Simulation summary

Calculations on a Li dopant on an Al site (Li_Al) in B1 aluminum nitride (1 out of 27) with HSE06 hybrid DFT (remark: doubtful: it includes the strain energy of another functional's geometry) yield a substitution energy E_sub of 5.5 eV.
With MACE-MPA-0 (machine-learned potential), we obtain for a Sn dopant on a vanadium site (Sn_V) in Sr2VN3 (space group #15) (1 out of 4) a substitution energy E_sub of 4.3 eV.
With HSE06 hybrid DFT, we obtain for a Zn dopant on a Li site (Zn_Li) in Li2VF6 (space group #136) (1 out of 8) (remark: doubtful: it includes the strain energy of another functional's geometry) a substitution energy E_sub of 1.9 eV.
With MACE-MPA-0 (machine-learned potential), we obtain for a Cu dopant on a Pt site (Cu_Pt) in a sheet of PtPdTe3S (1 out of 4) (remark: doubtful: it includes the strain energy of another functional's geometry) a substitution energy E_sub of 1.2 eV.
With rVV10, we obtain for a Ru dopant on a Si site (Ru_Si) in β-molybdenum disilicide (1 out of 18) (remark: doubtful: it includes the strain energy of another functional's geometry) a substitution energy E_sub of 1.6 eV.
Calculations on an Y dopant on a Sc site (Y_Sc) (12-fold site) in Sc6ZnTe2 (space group #189) (1 out of 18) with DFT (PBEsol) yield a substitution energy E_sub of 0.3 eV.
Calculations on a P dopant on a Te site (P_Te) (site 6 of 8) in Cd3Hg5Te8 (space group #8) (1 out of 16) with r²SCAN+D3(BJ)-ATM yield a substitution energy E_sub of 1.2 eV.
With DFT-LDA, we obtain for Pb substituting for In (site 1 of 2) in In4GaAlAs6 (space group C222) (1 in 8) (remark: doubtful: it includes the strain energy of another functional's geometry) a substitution energy E_sub of 1.2 eV.
With BEEF-vdW, we obtain for a C dopant on a N site (C_N) (next to 2 Ta, 3 Ti and 1 Zr) in ZrTi2TaN4 (space group #10) (1 out of 16) (remark: doubtful: it includes the strain energy of another functional's geometry) a substitution energy E_sub of 0.8 eV.
With DFT (PBEsol), we obtain for Sc substituting for Ba in Ba2MgTeO6 (space group Fm-3m) (1 in 8) a substitution energy E_sub of 1.6 eV.
With DFT (PBEsol), we obtain for an Al dopant on a Cd site (Al_Cd) in cesium tetraiodocadmate (Cs2CdI4) (space group #11) (1 out of 4) a substitution energy E_sub of 1.1 eV.
Calculations on a N dopant on an O site (N_O) (site 4 of 8) in NbWV2O8 (space group #8) (1 out of 24) with DFT-LDA (remark: doubtful: it includes the strain energy of another functional's geometry) yield a substitution energy E_sub of 2.1 eV.
Calculations on a Br dopant on a S site (Br_S) in Cd3SSeTe (space group #186) (1 out of 6) with DFT (PBEsol) yield a substitution energy E_sub of 0.4 eV.
With DFT-LDA, we obtain for a P dopant on an As site (P_As) in chalcopyrite cadmium tin arsenide (space group #122) (1 out of 20) (remark: doubtful: it includes the strain energy of another functional's geometry) a substitution energy E_sub of 0.0 eV.
Calculations on a Ge dopant on a Sn site (Ge_Sn) (site 1 of 3) in Pb4Sn3S5Se2 (space group #8) (1 out of 9) with DFT-LDA yield a substitution energy E_sub of 0.4 eV.
With DFT (PBEsol), we obtain for Co substituting for Pt (next to 8 Al, 1 Cu, 4 Ni and 1 Pt) in Pt2Ni3CuAl6 (space group Cm) (1 in 6) a substitution energy E_sub of 0.8 eV.
With DFT (PBEsol), we obtain for Ga substituting for Al in AgAlTe2 (space group I-42d) (1 in 8) a substitution energy E_sub of 0.3 eV.
Calculations on a Mn dopant on a vanadium site (Mn_V) in CsV2S2O (space group #123) (1 out of 8) with DFT (PBEsol) yield a substitution energy E_sub of 1.2 eV.
With WC, we obtain for a S dopant on a C site (S_C) in aluminum tetraoxycarbide (Al4CO4) (space group #36) (1 out of 4) (remark: doubtful: it includes the strain energy of another functional's geometry) a substitution energy E_sub of 2.4 eV.
With HSE06 hybrid DFT, we obtain for N substituting for O in Ba2FeNbO6 (space group Fm-3m) (1 in 24) (remark: not the ground state; doubtful: it includes the strain energy of another functional's geometry) a substitution energy E_sub of 5.5 eV.
With DFT (PBEsol), we obtain for a Fe dopant on a Cu site (Fe_Cu) (site 2 of 3) in Ca2Cu4AlGe3 (space group #21) (1 out of 12) a substitution energy E_sub of 0.2 eV.
Calculations on a Br dopant on a S site (Br_S) (site 4 of 4) in TaPt3S4Se4 (space group #156) (1 out of 12) with MS1 (remark: doubtful: it includes the strain energy of another functional's geometry) yield a substitution energy E_sub of -0.1 eV.
With DFT (PBEsol), we obtain for Hf substituting for Y in YPdZn (space group P31m) (1 in 9) a substitution energy E_sub of 0.7 eV.
With PET-OMat-S (machine-learned potential), we obtain for Cl substituting for S (site 1 of 4) in SnMoS2Se2 (space group P1) (1 in 12) (remark: doubtful: it includes the strain energy of another functional's geometry) a substitution energy E_sub of -1.2 eV.